Computed values

Crystal	Symmetry	System	Method	Remark	Result
the reaction Ir(EtCp)(chd)* → Ir(chd)* + (EtCp)* on Ir(211) precovered with 5.5 H per nm²	-	1.82 nm² cell, chd: 1,3-cyclohexadiene	rev-vdW-DF2	-	Ir-C distance in the transition state (breaking bond) 2.72 Å; magnitude of the transition state's imaginary frequency (rigid slab) 180 cm-1; net Bader charge on the adsorbate in the transition state -0.07 e; zero-point correction to the forward barrier -0.04 eV
monoclinic ZrO2	P21/c	Cl on O's site next to N on O's site, charge -1, spin 1/2, on the O site with 4 Zr at a mean 2.21 Å and the O site with 3 Zr at a mean 2.09 Å, about C1 symmetry, nucleus: Cl with 3 Zr at 2.42 to 2.63 Å, 2 O at 2.63 to 2.69 Å and 1 N at 2.70 Å, part of the defect, 2.42 Å from the atom with the most spin	PBEsol on HSE06 geometries	-	quadrupole coupling eQVzz/h of ³⁵Cl 11.0 MHz; net spin on the atom (in its Voronoi cell) 0.014 electrons
amorphous La2Si2O7 with one added Ag atom	-	+2 charge state, Fermi level at the middle of the gap, averaged over supercells using the most stable site in each	DD-PBE0 on r²SCAN geometries	not checked against measurements; a learned potential made the glass; the glass settled further in some cells	solution energy (against a free Ag atom) 0.57 eV
an O vacancy with added H near the interface of amorphous Al2O3 on β-Ga2O3(-201)	-	1.4 Å into the amorphous Al2O3 from interface 1	HISS	one site in one model; a lower structure may be missing; the passivant doesn't stay bonded at the defect; its depth differs with its charge; not checked against measurements	binding energy (positive if bound) relative to a free H atom (Fermi level at the VBM of β-Ga2O3) 6.88 eV; binding energy (positive if bound) relative to a free H atom (Fermi level at mid-gap of β-Ga2O3) 4.20 eV
β-gallium oxide	C2/m, No. 12	Zr_Ga–V_Ga, on Ga bonded to 4 O at 1.84 Å on average and Ga bonded to 4 O at 1.84 Å on average, magnetization 1 μB per cell at charge +1 and 2 μB per cell at charge 0, not the lowest-energy form at charge +1	DD-r²SCAN	it has rearranged away from the named sites; one charge is never the lowest (negative U); may be a broken-symmetry spin state; its two charges lie on unlike sites; from an extrapolated curve; such values missed their lab check	relaxation energy (charge +1, from the geometry of charge 0) 1.23 eV; Huang Rhys factor (charge +1, from the geometry of charge 0) 34
Cl diffusion along the coincidence interface of Mo(110) with Si-terminated 3C-SiC(111)	-	domain-matched at 6:5 surface unit cells, 19.5° twist, SiC carrying strains of 2.3% and 0.2%	DFT-r2SCAN	this method missed its lab check; an idealized interface	energy of the substitutional Cl above the most stable state of Cl there 0.00 eV; energy of the pair of substitutional Cl and a vacancy on Mo sites above the most stable state of Cl there 0.53 eV; energy of the Cl interstitial or interstitialcy above the most stable state of Cl there 0.87 eV
amorphous In-Ga-Zn oxide (In:Ga:Zn = 2:3:1)	-	Ga atom (bonded to 5 O; to 6 O without the defect; 2.52 Å from the defect) at an O vacancy holding two H (charge 0; as two H on metals; the missing O was bonded to 1 In and 2 Ga; nearest metals Ga at 2.0 Å, In at 2.1 Å, Ga at 2.5 Å, In at 3.0 Å and Ga at 3.4 Å)	LAK on r²SCAN geometries	such values missed their lab check; a learned potential made the glass	quadrupole coupling C_Q of ⁷¹Ga 19.5 MHz
CoSi2(111) (bare, Si-Co-Si termination)	-	surface Co atom (bonded to 7 Si, and to Ta of the adsorbate; 0.4 Å below the adsorbate-free surface's top heavy atom) beside intact adsorbed TaF5, adsorption density 0.91 nm⁻²	r²SCAN ΔSCF on r²SCAN+rVV10 geometries	its lab check passed, but had no case like this; partly dissociated, with a bond stretched by over 18%; its calibration, in a metal, may not carry over	core-level Co 2p3/2 binding energy (from the Fermi level, calibrated to one measured line) 778.93 eV
hafnium carbide (HfC)	Fm-3m, No. 225	Al_Hf defect	DFT-r2SCAN	not checked against measurements	solution energy (against bulk Al and bulk Hf) 4.11 eV
reaction H2* → 2 H* on Ru/Si-terminated CsCl-type RuSi(110) precovered with 8.2 Cl per nm²	-	0.97 nm² surface supercell	harmonic transition-state theory on r²SCAN+rVV10//rev-vdW-DF2	the same calculation in rev-vdW-DF2 missed its lab check on clean surfaces' barriers; the surface itself rearranges; the layer rearranges into a lower form than its reference; the layer has a lower arrangement that the search missed; the search may have missed a lower arrangement of the layer	log10 of the backward rate constant in s⁻¹ (300 °C, per site at unit coverages) 8.4
reaction Al(CH3CH(CH2)CH3)2(Cp)* → Al(CH3CH(CH2)CH3)2* + (Cp)* on Al-terminated D023-ZrAl3(110)	-	-	RPBE//rev-vdW-DF2	this method puts whole depositions too far uphill	reaction energy (each species adsorbed separately) -0.92 eV
gaseous CF3CHFCHF2	-	name: 1,1,1,2,3,3-hexafluoropropane	G0W0@ωB97X-D3(BJ)//ωB97X-D3(BJ)	not checked against measurements	binding energy of occupied level 16 (counted from the highest, with levels of like energy grouped) 38.5 eV; binding energy of occupied level 17 (counted from the highest, with levels of like energy grouped) 39.1 eV; binding energy of occupied level 18 (counted from the highest, with levels of like energy grouped) 39.9 eV
B diffusion along the coincidence-site-lattice interface between Mo(110) and Ti-terminated TiN(111)	-	domain-matched at 14:13 surface unit cells, 0.8° twist, TiN carrying strains of 0.2% and -2.7%	DFT-r2SCAN	this method missed its lab check; an idealized interface	segregation energy from its most stable site in bulk Mo (negative if bound) -1.94 eV
IGZO (InGaZnO4)	P2/m, No. 10	vanadium substituting for Ga, Ga and Zn ordered in rows, charge 0, spin 1, about Cs symmetry, nucleus: V with 5 O at 1.89 to 2.14 Å, part of the defect and with the most spin	r²SCAN on HSE06 geometries	not checked against measurements	quadrupole coupling eQVzz/h of ⁵¹V 7.51 MHz
trimolybdenum silicide (Mo3Si)	Pm-3n, No. 223	Rh_Si defect, element-rich limits at μi = μi(pure element) or where a vacancy formation energy reaches zero, other compounds neglected	PBEsol on r²SCAN geometries	not checked against measurements	solution energy (Mo-rich, Rh from bulk Rh) -0.07 eV; solution energy (Si-rich, Rh from bulk Rh) 1.41 eV
gas-phase dissociation Cr(CO)4(PMe3) → Cr(CO)3(PMe3) + CO	-	-	ωB97M-V//ωB97X-D3(BJ)	not checked against measurements	bond dissociation energy at 0 K 1.61 eV
loss of one H atom from adsorbed Hf(NH3)Br3 to the Hf/N-terminated HfN(100) surface, leaving Hf(NH2)Br3* and H*	-	-	harmonic transition-state theory on rev-vdW-DF2	this method missed its lab check on barriers; the barrier may be too low, as DFT didn't follow the whole path	log10 of the forward rate constant in s⁻¹ (200 °C) 10.6; log10 of the forward rate constant in s⁻¹ (300 °C) 10.9; log10 of the forward rate constant in s⁻¹ (400 °C) 11.1; log10 of the backward rate constant in s⁻¹ (300 °C, per site at unit coverages) -4.3
amorphous In-Zn oxide (In:Zn = 5:1)	-	O atom (bonded to 4 In at 2.07 to 2.31 Å), defect-free, quenched sample 6	HSE06 on r²SCAN geometries	such values missed their lab check; a learned potential made the glass	quadrupole coupling C_Q of ¹⁷O -2.37 MHz
tetragonal (P42/nmc) ZrO2 with Ga on 6.25% of the cation sites and compensating vacancies on 1.56% of the O sites	-	clamped to the polar phase's (001) plane at -1% biaxial strain, in its own lowest orientation, one quasi-random Zr30Ga2O63 cell	HSE06 on r²SCAN+rVV10 geometries	the same calculation in r2SCAN+rVV10 missed its lab check	energy relative to the polar Pca21 film -0.9 meV per formula unit
m-Hf0.5Zr0.5O2 (010) slab in vacuum (P21/c, 6 cation layers)	-	hafnium planes alternating with zirconium planes, each surface having 2 oxygen atom(s) per 27 Å² cell replaced with 2 fluorine atoms apiece	r²SCAN+rVV10	not checked against measurements; the k-mesh can miss a band edge	ionisation energy (face with the higher vacuum level) 9.11 eV; ionisation energy (face with the lower vacuum level) 8.28 eV; electron affinity (face with the higher vacuum level) 4.68 eV; electron affinity (face with the lower vacuum level) 3.86 eV
a-In-Zn-O (cation ratio In:Zn = 1:1)	-	Zn atom (bonded to 3 O and 1 H; to 4 O without the defect; 1.71 Å from the defect) at interstitial H (charge -1; as H on metal; nearest metals Zn at 1.7 Å, Zn at 1.7 Å, Zn at 2.1 Å, In at 3.4 Å and Zn at 3.5 Å)	LAK on r²SCAN geometries	such values missed their lab check; a learned potential made the glass; usually not the lowest form at this charge; includes a lasting rearrangement of the glass	quadrupole coupling C_Q of ⁶⁷Zn -24.7 MHz
aqueous equilibrium [Sr(C2H5O7P2)(H2O)7]⁻ ⇌ [Sr(C2H4O7P2)(H2O)5]²⁻ + 2 H2O + H⁺	-	ligand, in any protonation state: 1-hydroxyethane-1,1-diphosphonate	PBE0-D3(BJ)/SMD//B3LYP-D4 with 12 explicit outer waters	the same calculation in ωB97M-V/SMD missed its lab check; the method's mean absolute error on like measurements is 2.2 log units	pKa at 25 °C 2.5
θ-alumina	C2/m, No. 12	Mg_Al–H_i, charge -1, spin 1/2, on the Al site with 6 O at a mean 1.93 Å, about C1 symmetry, nucleus: Al with 4 O at 1.77 to 1.79 Å and 1 H at 1.99 Å, 1.99 Å from the atom with the most spin	DFT-HSE06	this charge is never the stable one; the isotropic part lacks core polarization	isotropic ²⁷Al hyperfine coupling a 19.6 MHz; axial ²⁷Al hyperfine coupling b (A∥ = a + 2b) 8.49 MHz
ferroelectric lithium tantalate	R3c, No. 161	Co_Li defect	r²SCAN with HSE06 band edges	this method missed its lab check on levels	zero phonon line (electron capture at charge +3) 4.09 eV; relaxation energy (electron capture at charge +3) 0.76 eV; mean phonon energy (electron capture at charge +3) 71 meV; lower bound on the Huang Rhys factor (electron capture at charge +3) 10.6; classical barrier to nonradiative capture (electron capture at charge +3) 3.67 eV; emission width at 300 K (electron capture at charge +3) 0.58 eV
O_i in a-In-Ga-Zn-O (In:Ga:Zn = 1:1:2)	-	where, in charge state 0, a peroxide bond joins an O lying 1.97 and 2.05 Å from two Ga atoms to an O lying 1.92 Å from Ga and 1.95 Å from Zn	HISS	a learned potential made the glass; not checked against measurements, and a related check on crystals missed; a single hole may be bound too weakly; one site in one model; includes a lasting rearrangement of the glass; a lower form of another sort isn't counted	effective correlation energy U -1.30 eV
amorphous In-Ga-Zn oxide (In:Ga:Zn = 1:4:1)	-	Zn atom (neighbours O at 1.99, 2.04, 2.04, 2.07 and 2.08 Å; nearest metal Ga at 2.94 Å), defect-free, quenched sample 5	r²SCAN ΔSCF	not checked against measurements; a learned potential made the glass	core-level Zn 2p binding-energy shift (relative to its element's mean in the defect-free film) -0.63 eV
Ge-doped MgZnO2 (Pmc2₁) with 3.12% of the Mg sites replaced by Ge (6.6×10²⁰ cm⁻³)	-	ordered alloy, periodic array of neutral dopants, at the undoped r2SCAN lattice, site symmetry m	DFT-r2SCAN	not checked against measurements	mean nearest-neighbor distance of Ge 2.151 Å; shortest nearest-neighbor distance of Ge 1.943 Å; longest nearest-neighbor distance of Ge 2.759 Å; displacement of Ge from the lattice site 0.14 Å; mean nearest-neighbor distance of the replaced atom in the undoped host 1.964 Å
OsAl	Pm-3m, No. 221	vacancy-mediated migration of Ca, Os-substitutional, in a pair with V_Os, rich limits at Δμi = 0 or zero vacancy formation energy, whichever is reached first, without other compounds	DFT-r2SCAN	this method missed its lab check; an upper bound; diffusion in real samples may be far faster	activation energy of diffusion with equilibrium vacancies (Os-rich) 3.92 eV; activation energy of diffusion with equilibrium vacancies (Al-rich) 3.04 eV
β-Si3N4(0001) with 6.0 Si-H and 6.0 NH per nm²	-	O atom (bonded to N of the surface) of reacted O3 (split into OH (with H from the slab, on Si), O (on Si) and O (on N)), adsorption density 0.67 nm⁻²	r²SCAN ΔSCF on r²SCAN+rVV10 geometries	not checked against measurements; other products may be lower; less sure, as electrons probably drifted into a level that the hole pulls down	core-level O 1s binding-energy shift (relative to O bonded to O in gaseous O3) -4.98 eV; final-state (screening) part of the O 1s shift (relative to O bonded to O in gaseous O3) -3.52 eV
rutile tin dioxide	-	Ni_Sn defect, charge -2, spin 1, about D2h symmetry, nucleus: O with 2 Sn at 1.99 to 2.01 Å and 1 Ni at 2.09 Å, 2.09 Å from the atom with the most spin, mean of 4 alike	PBEsol on HSE06 geometries	not a gapped ground state in this method	isotropic ¹⁷O hyperfine coupling a -21.3 MHz; axial ¹⁷O hyperfine coupling b (A∥ = a + 2b) -6.14 MHz; quadrupole coupling eQVzz/h of ¹⁷O 6.31 MHz; net spin on the atom (in its Voronoi cell) 0.076 electrons
reaction Ni(CH2CHCH2)(Cp)* → Ni(Cp)* + CH2CHCH2* on Ni-terminated δ-Ni2Si(100) (axes b < a < c) precovered with 1.9 CH2CHCH2 per nm²	-	1.05 nm² surface supercell	r²SCAN+rVV10//rev-vdW-DF2	the same calculation in rev-vdW-DF2 missed its lab check on clean surfaces' barriers; the layer rearranges into a higher form than its reference, and a lower one may exist; no saddle was found on the path; it binds differently on the clean surface; the clean surface's value is doubtful	energy of the proposed path's top less that on the clean surface, both relative to the gas 1.76 eV
Al(N(CH3)2)3* + CuCl* → Al(N(CH3)2)3Cl* + Cu* on the Al/Cu-terminated (101) surface of θ-CuAl2	-	-	optB88-vdW//rev-vdW-DF2	this method puts whole depositions too far uphill; the surface itself rearranges	reaction energy (each species adsorbed separately) -0.16 eV